DFT results

According to r²SCAN, ordered BaMg1.5Zn0.5Ge2 (space group P-4m2) has a mean Bader effective charge Q_B of Ba of 1.20 e, a mean Bader effective charge Q_B of Mg of 1.50 e, a mean Bader effective charge Q_B of Zn of 0.07 e and a mean Bader effective charge Q_B of Ge of -1.74 e.
According to r2SCAN+U, AcPaMo2O8 (space group I-4) has a mean Bader effective charge Q_B of Ac of 2.32 e, a mean Bader effective charge Q_B of Pa of 3.01 e, a mean Bader effective charge Q_B of Mo of 2.30 e and a mean Bader effective charge Q_B of O of -1.24 e.
According to r²SCAN, V3SnN (space group Cmcm) has a mean Bader effective charge Q_B of V of 0.94 e, a mean Bader effective charge Q_B of Sn of -1.01 e and a mean Bader effective charge Q_B of N of -1.82 e.
At the r²SCAN level, Mg4Pd2Zn (space group P4/mmm) shows a mean Bader effective charge Q_B of Mg of 1.51 e, a mean Bader effective charge Q_B of Pd of -2.53 e and a mean Bader effective charge Q_B of Zn of -1.01 e.
At the r2SCAN+U level, CuP2O6 (space group C2/c) shows a mean Bader effective charge Q_B of Cu of 1.41 e, a mean Bader effective charge Q_B of P of 3.89 e and a mean Bader effective charge Q_B of O of -1.53 e.
According to r2SCAN+U, BaYCr2O8 (space group C2) has a mean Bader effective charge Q_B of Ba of 1.69 e, a mean Bader effective charge Q_B of Y of 2.31 e, a mean Bader effective charge Q_B of Cr of 2.17 e and a mean Bader effective charge Q_B of O of -1.04 e.
At the r²SCAN level, La2NiPt3As4 (space group P-4m2) shows a mean Bader effective charge Q_B of La of 1.66 e, a mean Bader effective charge Q_B of Ni of -0.05 e, a mean Bader effective charge Q_B of Pt of -0.83 e and a mean Bader effective charge Q_B of As of -0.20 e.
According to r2SCAN+rVV10, PbBi6S10 (space group R-3m) has a mean Bader effective charge Q_B of Pb of 1.05 e, a mean Bader effective charge Q_B of Bi of 1.32 e and a mean Bader effective charge Q_B of S of -0.90 e.
According to r²SCAN, HfZrFeIr (space group F-43m) has a mean Bader effective charge Q_B of Hf of 1.53 e, a mean Bader effective charge Q_B of Zr of 1.56 e, a mean Bader effective charge Q_B of Fe of -0.72 e and a mean Bader effective charge Q_B of Ir of -2.36 e.
According to r²SCAN, ordered Sr0.5Ca0.5AgF3 (space group P21/c) has a mean Bader effective charge Q_B of Ag of 0.76 e, a mean Bader effective charge Q_B of Sr of 1.71 e, a mean Bader effective charge Q_B of Ca of 1.67 e and a mean Bader effective charge Q_B of F of -0.82 e.
According to r²SCAN, Ta2V3Ir (space group P63/mmc) has a mean Bader effective charge Q_B of Ta of 0.72 e, a mean Bader effective charge Q_B of V of 0.34 e and a mean Bader effective charge Q_B of Ir of -2.45 e.
According to r²SCAN, SrTiPd6 (space group P4/mmm) has a mean Bader effective charge Q_B of Sr of 1.27 e, a mean Bader effective charge Q_B of Ti of 1.60 e and a mean Bader effective charge Q_B of Pd of -0.48 e.